the transition state of the gas-phase protolysis W(NH2)3Cl2 + NH3 → W(NH2)4Cl + HCl, doublet path by ωB97X-D3(BJ) → incipient H–Cl bond distance 1.48 Å, Mayer bond index for the forming H-Cl bond 0.64
sphalerite (zinc sulphide), sulfur-on-zinc antisite, in its lowest form at each charge by DD-r2SCAN (remark: not checked against measurements) → lowest principal value of the force dipole tensor at defect charge q = 0 (positive when it dilates the crystal) -0.6 eV, median of the three elastic dipole tensor eigenvalues for the defect with charge 0 (positive when the crystal tends to expand) 7.5 eV, P_1 in the 0 charge state (elastic dipole principal values ordered P_1 ≥ P_2 ≥ P_3, positive for dilatation of the crystal) 8.3 eV
SiO2(101) (α-cristobalite, 4.9 single silanols/nm²), band of the bend of OH bonded to Si (mixed with the Si-O stretch of OH bonded to Si; motion of the slab's own bonds; the lower in wavenumber of 2 such; 2 modes per cell) at the reacting site before the step Zn-O-H* + HfCl4 → Zn-O-HfCl3* + HCl (earlier: ZnMe2 binds at O-H and loses Me as CH4, then H2O replaces the grafted group's Me with OH, releasing CH4), 1.6 nm² cell by GGA-PBEsol (remark: not checked against measurements) → IR band intensity per simulation cell (electric field along the surface normal) 33 km/mol
an O vacancy in amorphous InGaZnO4 of low density (5.24 g/cm³), 168-atom sample no. 6 by r²SCAN (remark: a learned potential made the glass; not checked against measurements; the RPA puts such levels lower in energy) → energy of the conduction band minimum relative to the (+2/0) transition level, between each charge state's most favourable site -0.14 eV
single-atom Zn on monolayer h-BN by rev-vdW-DF2 (remark: the same calculation in r2SCAN+rVV10 missed its lab check on barriers; a barrier under about 0.01 eV isn't resolved) → adatom migration barrier for hopping in the most favorable direction 0.002 eV
V_O near the HfSiO4/Si(001) interface, 7.4 Å into the amorphous HfSiO4 from interface 2, the lower (001) face of Si against HfSiO4, at a site bonded to 1 Hf + 1 Si by HSE (remark: one site in one model; a metastable level; this method missed its lab check; includes rebonding) → ΔQ (+1/0) 22.4 amu^½ Å
aminated monoclinic HfO2(001), with 3.8 bridging NH2 and 3.8 bridging OH per nm², band of the antisymmetric N-H stretch of NH2 bonded to two Hf (one mode per cell) at the reacting site before the step N-H* + SiMe3(NMe2) → N-SiMe3* + HNMe2, 1.1 nm² cell by GGA-PBEsol (remark: such values missed their lab check in r2SCAN+rVV10) → ω_harm 3483 cm^-1
wurtzite Al0.67Sc0.33N(0001) capacitor with short-circuited Mo(110) electrodes, 8 cation planes thick, ordered alloy with zigzag chains of the rarer cation, bcc Mo strained to fit the film, abrupt single-domain model, with 1/3 N removed and 1/3 O added for each outermost cation at its top interface, polarized toward the top interface by LDA on r2SCAN+rVV10 geometries (remark: not checked against measurements) → Δ(E_CBM − E_F) at the top interface relative to the stoichiometric termination -0.52 eV
O vacancy with 2 N in place of 2 O beside it near the interface of orthorhombic Hf0.5Zr0.5O2(100) on amorphous Al2O3, 0.7 Å into the amorphous Al2O3 from interface 1 by HISS (remark: one site in one model; the glass itself may hold the carrier; the same calculation in HSE06 missed its lab check) → defect charge transition energy (0/-1) above the valence band edge of orthorhombic Hf0.5Zr0.5O2 6.17 eV, defect charge transition energy (-1/-2) above the valence band edge of orthorhombic Hf0.5Zr0.5O2 6.28 eV
lateral Zr diffusion within the coincidence-lattice interface of Cu(111) on N-terminated TiN(111), matched at 4:3 surface cells, rotated by 30°, TiN strained by -2.4% and -2.4% by GGA-PBEsol (remark: the same calculation in r2SCAN missed its lab check; an idealized interface; may depend on the cell's width) → energy of the Zr interstitial/interstitialcy relative to the lowest-energy Zr configuration there 2.61 eV
alpha-aluminum oxide (R-3c, No. 167), oxygen–silicon complex (O_i–Si_Al), charge +1, C1 symmetry, atom: the defect's O, with 1 O, 1 Si and 1 Al as neighbours by r²SCAN → Einstein frequency along the stiffest axis (all other atoms fixed) 924 cm^-1, Einstein-oscillator wavenumber ν̃_E for one atom vibrating along its second-stiffest axis in an otherwise rigid lattice 643 cm^-1, lowest principal Einstein frequency of the atom with the rest of the lattice held fixed 326 cm^-1
HF2⁻ attack with Si–N bond breaking at the SiF2-NH site of a SiF2NH(SiH2NH)3 ring cluster representing silicon nitride in aqueous medium, 3 further explicit waters, etchant at 1 mol/L, associative path by ωB97M-V/SMD//B3LYP-D4 (remark: this method missed its lab check; ωB97M-V's Si-N barriers are far below those from measured etch rates) → activation free energy at 25 °C (largest rise from the reactants or any earlier minimum) 28.4 kJ/mol, log₁₀(k_TST/s⁻¹) per bond (25 °C, [etchant] = 1 M) 7.8, log_10 of the per-bond second-order Eyring rate constant (M⁻¹ s⁻¹) at 25 °C in the dilute limit 7.8
aluminum nitride, zirconium–boron complex (Zr_Al–B_Al), charge -1, spin 1, about Cs symmetry, nucleus: Al with 4 N at 1.87 to 1.90 Å, 5.39 Å from the atom with the most spin, mean of 2 alike by DD-PBE0 on HSE06 geometries (remark: sensitive to the k-mesh; the isotropic part lacks core polarization) → isotropic hyperfine parameter a for ²⁷Al 9.16 MHz, b(²⁷Al) = (A_∥ − A_iso)/2 0.63 MHz
hexagonal pentatitanium trisilicide (P63/mcm, No. 193), bound H–vacancy pair, with the vacancy on the Si site,, H next to 3 Ti by r²SCAN → shortest hydrogen-titanium distance 1.91 Å, d(H–V_Si) with the vacancy at the nearest ideal Si site 1.26 Å
fourth intermediate in the aqueous cleavage of the Zr-O bond of Zr(OH)3-OSi(OH)3 (a cluster model of a silicate of Zr) by H2O2 (keeping its O-O bond), 3 further explicit waters, etchant at 1 mol/L, a path on which the metal first binds the new group; at this point: with the bond whole and a new group other than water on the metal by B3LYP-D4/C-PCM → d(Zr–O) for the bond to the leaving group 2.569 Å
interstitial Be atom in amorphous hydrogenated silicon nitride, a-SiN:H, containing 20 at.% H, charge +1, Fermi level at mid-gap, mean over cells' lowest sites by DD-PBE0 on r2SCAN geometries (remark: not checked against measurements; the glass is a bond-switching model; an electronic state is unsure; the glass settled further in some cells; the guest binds to a flaw of the glass in some cells) → solution energy with a gas-phase Be atom as reference -3.52 eV